Calculated properties

formula	symmetry	system	functional	result
Ge2 Si4 Ti2 W1	C222	-	DFT-PBEsol	bulk modulus 169 GPa
intermetallic Mg2Pd2Al	C2/m	-	DFT-r2SCAN	density of states within about 0.4 eV of the Fermi energy 0.340 states/eV per atom
cubic double perovskite Ba2LuBiO6	-	-	DFT-HSE06	calculated min. direct gap 3.447 eV
intermetallic PdAuCuSn2	P3m1	-	DFT-r2SCAN	density of states within about 0.2 eV of the Fermi energy 0.307 states/eV per atom; direction-averaged Drude plasma frequency 6.022 eV; Drude plasma frequency for light polarized in the basal plane 6.577 eV; c-axis Drude plasma frequency 4.719 eV; ⟨ρλ⟩ (orientational average) 13.39 10⁻¹⁶ Ω m²; bulk resistivity × MFP, basal plane 11.58 10⁻¹⁶ Ω m²
Br4 I2 K2 Te1	I4/m	-	DFT-PBEsol	calculated E_gap 1.73 eV
Rb2TeCl2Br4	I4/m	-	DFT-HSE06	enthalpy of formation -1.21 eV/atom
Cs3 Po2 Ta1 Te2	Fmm2	-	mBEEF	electron effective mass 0.95 m₀
lithium yttrium lutetium arsenide (Li6YLuAs4)	C2/m	(100) in-plane biaxial strain of +2%	DFT-PBEsol	min. optical phonon freq. at Γ (imag. as negative) 80.35 cm^-1